crystal	symmetry	system	theory	remark	surface energy [J/m2]	experiment
(10-10)-oriented AlNi surface	R-3m	6.2 Å thin film	EAM (force field)	-	1.71	-
(110)-oriented B1 CrN surface	-	4.3 Å thin film	PET-OMat-S (machine-learned potential)	not the ground state	1.89	-
TaNi3	Pmmn	(100) surface, 8.5 Å film	PET-OMat-S (machine-learned potential)	-	2.31	-
(111)-oriented cubic BaCl2 surface	-	8.5 Å thin film	PET-MAD-S 1.6 (machine-learned potential)	-	0.23	-
(100)-oriented BaSi surface	Cmcm	10.1 Å thin film	GGA-PBE	-	0.74	-
(001)-oriented orthorhombic HfO3Sr surface	Pnma	11.5 Å thin film	SevenNet-l3i5 (machine-learned potential)	-	1.19	-
(0001)-oriented GeSiTa surface	P3212	6.6 Å thin film	PET-MAD-S 1.6 (machine-learned potential)	-	1.99	-
(010)-oriented AlN4Sc2Y surface	Cm	6.3 Å thin film	revPBE	doubtful: it includes the strain energy of another functional's geometry	2.11	-
(010)-oriented CoNa2O4Ru surface	C2/m	6.1 Å thin film	GGA-PBE	-	1.03	-
(11-20)-oriented CuPt-ordered GaInSb2 surface	-	11.4 Å thin film	PET-OMat-S+D3(BJ) (machine-learned potential)	-	0.56	-
(11-20)-oriented C2GePb3 surface	P3m1	4.0 Å thin film	GGA-PBE	-	0.48	-
(101)-oriented GaNaTe2 surface	I4/mcm	10.4 Å thin film	r²SCAN	doubtful: it includes the strain energy of another functional's geometry	0.37	-
(110)-oriented AsIn surface	-	8.6 Å thin film	GGA-PBEsol	-	0.53	surface energy 0.43 J/m² (single crystal, (110) face, indentation)
(110)-oriented InN surface	F-43m	10.6 Å thin film	WC	doubtful: it includes the strain energy of another functional's geometry	1.44	-
TiNiSi2	Pmn21	(100) surface, 3.8 Å film	revPBE	doubtful: it includes the strain energy of another functional's geometry	1.28	-
(0001)-oriented hexagonal NbSi2 surface	-	10.9 Å thin film	GGA-PBEsol	-	2.53	-
(110)-oriented Co2Ni2Pd surface	I4mm	5.3 Å thin film	EAM (force field)	-	1.82	-
(110)-oriented bcc Ta surface	-	21.1 Å thin film	EAM (force field)	-	1.97	Ta (Im-3m): mean surface energy 2.5 J/m² (solid-vapor, at the melting point)
(100)-oriented γ′-AlCu3 surface	-	4.2 Å thin film	LDA	doubtful: it includes the strain energy of another functional's geometry	1.65	-
(10-11)-oriented BaCd2Sb2 surface	P-3m1	7.3 Å thin film	PET-OMAD-S (machine-learned potential)	-	0.29	-
MoGe2	Pnma	(100) surface, 9.5 Å film	GGA-PBE	-	1.75	-
(100)-oriented Cd2Hg3Se2Te3 surface	Imm2	4.5 Å thin film	GGA-PBEsol	-	0.18	-
(11-20)-oriented Al4AsP3 surface	R3m	5.9 Å thin film	GGA-PBE	-	0.89	-
(100)-oriented MoW4 surface	C2/m	12.9 Å thin film	r2SCAN+rVV10	doubtful: it includes the strain energy of another functional's geometry	4.11	-
(101)-oriented Cu2GeSe4 surface	I-42m	4.8 Å thin film	PET-OMat-S (machine-learned potential)	-	0.25	-
TiMo3N2	Imm2	(010) surface, 4.2 Å film	MACE-MPA-0 (machine-learned potential)	-	1.96	-
MnP-type PdSi	Pnma	(100) surface, 5.6 Å film	GGA-PBEsol	doubtful: it includes the strain energy of another functional's geometry	1.87	-
(10-10)-oriented Hf2N3Ti surface	P-3m1	8.2 Å thin film	PET-OMAD-S (machine-learned potential)	-	2.87	-
(11-20)-oriented AlInO3 surface	R3c	5.2 Å thin film	SevenNet-l3i5 (machine-learned potential)	-	1.09	-
(100)-oriented Co2FeNi3 surface	C2/m	8.0 Å thin film	GGA-PBEsol	-	2.35	-
(100)-oriented AsBaFe2P surface	I4mm	3.8 Å thin film	SevenNet-0 (machine-learned potential)	-	0.93	-
(11-20)-oriented Cd2SeTe surface	P3m1	6.7 Å thin film	PET-OMat-S (machine-learned potential)	-	0.19	-